DFT results

beta-gallium monosulfide, gap: HSE06, wavelength: 589, thickness: 500 | r2SCAN+rVV10 with independent particles and HSE06's gap, at long wavelengths | zero-frequency IPA refractive index n(0) 2.49 | static birefringence Δn (IPA) 0.048; vs experiment: refractive index 2.715 (at 633 nm)